DFT results

| Crystal | Case | Method | Remark | Result |
|---|---|---|---|---|
| clean W(110) | reaction WCl5 → WCl4* + Cl* at a full inhibitor layer of butanethiol (bound by BuSH → C4H9S* + ½ H2; 6.1 per nm²), 1.48 nm² cell | r2SCAN+rVV10 | not checked against measurements; the inhibitors move aside, over an unknown barrier | reaction energy (from the separated reactants to the adsorbed products) 0.24 eV |
| amorphous SiO2 with 4.1 OH per nm² | reaction O-H* + Ru(EtCp)2 → O-Ru(EtCp)* + EtCpH (Ru(EtCp)2 = bis(ethylcyclopentadienyl)ruthenium) at a full inhibitor layer of (tert-butyl)(dimethylamino)dimethylsilane (bound by SiMe2(tBu)(NMe2) + H* → SiC6H15* + C2H7N; 2.1 per nm²), 1.45 nm² cell | ωB97M-V//r2SCAN+rVV10 | not checked against measurements; one patch of a glass that a learned potential made; the slab has a lower form | reaction energy (from the separated reactants to the adsorbed products) 1.48 eV |
| a-Ta2O5 (4.7 OH nm⁻²) bearing O-Mo(C6H6)(C6H6·H)* from O-H* + Mo(C6H6)2 → O-Mo(C6H6)(C6H6·H)* | reaction Mo(C6H6)(C6H6·H)* + H2 → MoH(C6H6)* + C6H6·H2, 1.27 nm² cell | ωB97M-V//r2SCAN+rVV10 | not checked against measurements; one patch of a glass that a learned potential made; the slab has a lower form | reaction energy (from the separated reactants to the adsorbed products) -0.50 eV; reaction energy (from the separated reactants to the separated products) 1.61 eV; reaction energy (from the separated reactants to the separated products, with the surface annealed) 1.25 eV; desorption energy of the gaseous product 2.11 eV |
| wurtzite-type CoO(0001) surface with a bridging OH coverage of 5.7 nm⁻² (model of the native oxide of Co) | reaction HfCl4 → HfCl3* + Cl* at a full inhibitor layer of 3-hexyne (bound by hexyne + H* → C6H11*; 2.8 per nm²), 1.40 nm² cell | HSE06-D3(BJ)//r2SCAN+rVV10 | not checked against measurements; in the adsorbed product the ligand only bridges to the surface | reaction energy (from the separated reactants to the adsorbed products) -0.67 eV |
| AlN(0001), with NH2 on three in four of the top Al atoms and NH3 on the rest, carrying the product of Ru(chd)(CO)3 → Ru(chd)(CO)2* + CO | reaction Ru(chd)(CO)2* + H2 → Ru(chd)(CO)2(H2) (which leaves the surface), 1.00 nm² cell | HSE06-D3(BJ)//r2SCAN+rVV10 | not checked against measurements; the polar slab has an unscreened field; the surface rearranged as it relaxed | reaction energy (from the separated reactants to the separated products) -0.32 eV |
| NH2- and H-passivated Si(100)-(2×1) with one of each on every dimer and the NH2 groups lined up on a single side of the row | reaction [C4H9S]* + HfCl4 → Cl* + [C4H9S]HfCl3 at a full inhibitor layer of butanethiol (bound by BuSH + NH2* → C4H9S* + NH3; 3.4 per nm²), less one molecule per cell,, 1.18 nm² cell | r2SCAN+rVV10 | not checked against measurements | reaction energy (from the separated reactants to the adsorbed products) -0.70 eV |
| amorphous HfO2 with 6.7 OH per nm² | reaction O-H* + MoO2Cl2 → O-MoO2Cl* + HCl at a full inhibitor layer of 3-hexyne (bound by hexyne + H* → C6H11*; 2.5 per nm²), less one molecule per cell,, 1.19 nm² cell | optB88-vdW//r2SCAN+rVV10 | not checked against measurements; one patch of a glass that a learned potential made | reaction energy (from the separated reactants to the adsorbed products) -1.24 eV; reaction energy (from the separated reactants to the separated products) -0.65 eV |
| hydroxylated monoclinic ZrO2(-111), with 4.5 bridging OH per nm² | reaction Mo(cht)(CO)3 → Mo(cht)(CO)2* + CO (Mo(cht)(CO)3 = tricarbonyl(cycloheptatriene)molybdenum), 1.33 nm² cell | HSE06-D3(BJ)//r2SCAN+rVV10 | not checked against measurements | reaction energy (from the separated reactants to the adsorbed products) -0.63 eV; reaction energy (from the separated reactants to the separated products) -0.42 eV; desorption energy of the gaseous product 0.21 eV |
| clean Mo(110) | reaction CHO2* + H2 → HCOOH + H* at a full inhibitor layer of HCOOH (bound by HCOOH → CHO2* + ½ H2; 7.2 per nm²), 1.54 nm² cell | optB88-vdW//r2SCAN+rVV10 | r2SCAN+rVV10 missed its lab check on layers' densities and losses | reaction energy (from the separated reactants to the adsorbed products) 0.63 eV; reaction energy (from the separated reactants to the separated products) 1.80 eV; desorption energy of the gaseous product 1.17 eV |
| OH-terminated a-WO3 (4.1 OH/nm²) as a model for tungsten native oxide | reaction Ru(chd)(CO)3 → C9H7O3Ru* + H* (by C-H scission; Ru(chd)(CO)3 = tricarbonyl(1,3-cyclohexadiene)ruthenium), 1.46 nm² cell | optB88-vdW//r2SCAN+rVV10 | not checked against measurements; one patch of a glass that a learned potential made; the product isn't quite the equation's | reaction energy (from the separated reactants to the adsorbed products) 0.34 eV |
| amorphous MoO3 with 4.1 OH per nm² (a model of molybdenum's native oxide) | reaction Ru(tmm)(CO)3 → Ru(tmm)(CO)2* + CO (Ru(tmm)(CO)3 = tricarbonyl(trimethylenemethane)ruthenium) at a full inhibitor layer of butylphosphonic acid (bound by BuPO3H2 + OH* → PC4H10O3* + H2O; 3.4 per nm²), 1.46 nm² cell | optB88-vdW//r2SCAN+rVV10 | not checked against measurements; one patch of a glass that a learned potential made | reaction energy (from the separated reactants to the adsorbed products) 0.82 eV |
| clean TiN(100) | reaction Mo(CO)6 → Mo(CO)5* + CO* at a full inhibitor layer of bis(dimethylamino)dimethylsilane (bound by SiMe2(NMe2)2 → SiC4H12N* + C2H6N*; 1.1 per nm²), 1.78 nm² cell | optB88-vdW//r2SCAN+rVV10 | not checked against measurements | reaction energy (from the separated reactants to the adsorbed products) -0.40 eV |
| disordered RuO2 layer on Ru(0001), with 3.8 OH per nm² (a model of ruthenium's native oxide) | reaction HfCp(OMe)3 → Hf(C5H5)(OMe)2* + OMe* (HfCp(OMe)3 = (cyclopentadienyl)trimethoxohafnium), 1.57 nm² cell | r2SCAN+rVV10 | not checked against measurements; one patch of a glass that a learned potential made | reaction energy (from the separated reactants to the adsorbed products, with the surface annealed) -1.55 eV |
| bare Cu(111) | reaction Ru(PhEt)(Et-chd) → Ru(Et-chd)* + PhEt* (Ru(PhEt)(Et-chd) = (1-ethyl-1,4-cyclohexadiene)(ethylbenzene)ruthenium), 1.48 nm² cell | r2SCAN+rVV10 | not checked against measurements | reaction energy (from the separated reactants to the adsorbed products) -1.65 eV |
| clean Rh(111) | reaction Ru(EtCp)2 → Ru(EtCp)* + EtCp* (Ru(EtCp)2 = bis(ethylcyclopentadienyl)ruthenium) at a full inhibitor layer of (dimethylamino)trimethylsilane (bound by SiMe3(NMe2) → SiC5H14N* + ½ H2; 2.0 per nm²), less one molecule per cell,, 0.99 nm² cell | optB88-vdW//r2SCAN+rVV10 | not checked against measurements; its electronic state is in doubt; r2SCAN+rVV10's magnetism here may be an artefact | reaction energy (from the separated reactants to the adsorbed products) -1.56 eV |
| clean NiAl(110) | reaction MoF6 → MoF5* + F*, 0.92 nm² cell | rev-vdW-DF2//r2SCAN+rVV10 | not checked against measurements; other bonds change too | reaction energy (from the separated reactants to the adsorbed products, with the surface annealed) -2.95 eV |
| amorphous Si3N4 film surface with NH2 and NH site densities of 4.3 and 4.3 nm⁻², respectively | reaction N-H* + Ir(MeCp)(chd) → N-Ir(chd)* + MeCpH (Ir(MeCp)(chd) = (1,3-cyclohexadiene)(methylcyclopentadienyl)iridium), 1.16 nm² cell | optB88-vdW//r2SCAN+rVV10 | not checked against measurements; includes a surface proton's move; its edge-sharing tetrahedra may be unusually reactive; one patch of a glass that a learned potential made; the slab has a lower form | reaction energy (from the separated reactants to the adsorbed products) -0.01 eV; reaction energy (from the separated reactants to the separated products) 0.56 eV; desorption energy of the gaseous product 0.57 eV |
| 0.25 ML O(hcp)/Ru(0001) in the (2×2) phase | reaction Ru(EtCp)2 → C14H17Ru* + H* (by C-H scission, on the surface's metal atoms; Ru(EtCp)2 = bis(ethylcyclopentadienyl)ruthenium) at a full inhibitor layer of butanethiol (bound by BuSH → C4H9S* + ½ H2; 5.7 per nm²), less one molecule per cell,, 1.76 nm² cell | rev-vdW-DF2//r2SCAN+rVV10 | not checked against measurements; the reference layer relaxed to a lower form | reaction energy (from the separated reactants to the adsorbed products) 1.32 eV |
| hydroxylated rutile SnO2(110) carrying 4.7 terminal OH per nm² and 4.7 bridging OH per nm² | reaction O-H* + Ru(EtCp)2 → O-Ru(EtCp)* + EtCpH (Ru(EtCp)2 = bis(ethylcyclopentadienyl)ruthenium), 1.29 nm² cell | rev-vdW-DF2//r2SCAN+rVV10 | not checked against measurements; sensitive to the slab's thickness | reaction energy (from the separated reactants to the separated products) 1.19 eV |
| clean Pt(111) | reaction Ru(tmm)(CO)3 → Ru(tmm)(CO)2* + CO* (Ru(tmm)(CO)3 = tricarbonyl(trimethylenemethane)ruthenium) at a full inhibitor layer of pyridine (bound by pyridine → C5H4N* + ½ H2; 4.2 per nm²), 1.67 nm² cell | r2SCAN+rVV10 | not checked against measurements | reaction energy (from the separated reactants to the adsorbed products) -0.57 eV |
| amorphous Al2O3 with 7.2 OH per nm² | reaction O-H* + MoO2Cl2 → O-MoO2Cl* + HCl at a full inhibitor layer of pinacolborane (bound by HBpin + H* → BC6H12O2* + H2; 2.7 per nm²), less one molecule per cell,, 1.11 nm² cell | ωB97M-V//r2SCAN+rVV10 | not checked against measurements; one patch of a glass that a learned potential made; other bonds change too; the slab has a lower form | reaction energy (from the separated reactants to the adsorbed products) -1.55 eV; reaction energy (from the separated reactants to the separated products) -0.82 eV |
| hydroxylated w-ZnO(0001) with 5.6 bridging OH nm⁻² | reaction O-H* + Ru(dmbd)(CO)3 → O-Ru(CO)3(dmbd·H)* (Ru(dmbd)(CO)3 = tricarbonyl(2,3-dimethylbutadiene)ruthenium), 1.08 nm² cell | r2SCAN+rVV10 | not checked against measurements; the polar slab has an unscreened field | reaction energy (from the separated reactants to the adsorbed products, with the surface annealed) -0.98 eV |
| amorphous Si2N2O substrate exposing 1.7 NH2, 3.4 OH and 3.4 NH sites per square nanometer | reaction Mo(PhEt)2 → Mo(PhEt)* + PhEt (Mo(PhEt)2 = bis(ethylbenzene)molybdenum), 1.18 nm² cell | HSE06-D3(BJ)//r2SCAN+rVV10 | not checked against measurements; a structure isn't fully relaxed; its edge-sharing tetrahedra may be unusually reactive; one patch of a glass that a learned potential made; the slab has a lower form | reaction energy (from the separated reactants to the separated products) 1.39 eV |